DFT results

[HSE06+D3(BJ)//r2SCAN+rVV10] Sb_4/1T-PtSe₂ (monolayer), lowest-energy structure found, unreacted with the surface (remark: the same calculation in r2SCAN+rVV10 missed its lab check; the intact adatom is only metastable): average adatom–adatom binding energy per atom of the cluster, isolated-adatom reference (positive = attractive) = 1.79 eV
[PBEsol] a 5-atom Ni cluster on bare rutile TiO2(110), lowest form found, unreacted with the surface (remark: the same calculation in r2SCAN+rVV10 missed its lab check; the program warned about an electronic state; depends on the slab's thickness): average adatom–adatom binding energy per atom of the cluster, isolated-adatom reference (positive = attractive) = 0.71 eV, detachment energy of one atom to an isolated adatom = 1.47 eV, E_f/atom, referenced to the bulk metal = 1.57 eV, E_b/n relative to isolated gas-phase atoms (positive = bound) = 3.89 eV, reaction energy for dissociation into adsorbed fragments of 3 and 2 atoms = 2.22 eV